First-principles data

triclinic Ca3SnGe2(BO3)6 (P-1, triclinic) / r2SCAN / bulk modulus 137 GPa
orthorhombic TiO2 (Pbcn, orthorhombic) / r2SCAN / bulk modulus 217 GPa; vs expt.: TiO2 (rutile, P42/mnm): bulk modulus = 222 GPa (isothermal, K' fixed at 4, high-pressure compression)
tetragonal RbBa2HfTaO7 (P4/mmm, tetragonal) / r2SCAN / bulk modulus 107 GPa
tetragonal KB5C (P4/nmm, tetragonal) / r2SCAN / bulk modulus 156 GPa